We ran LDA on Mg₂CdCl₆ (P-31m) (remark: doubtful: it includes the strain energy of another functional's geometry) and found that its excess enthalpy over a mechanical mixture of P-3m1 MgCl₂ and P-3m1 CdCl₂ is 6.012 meV per atom.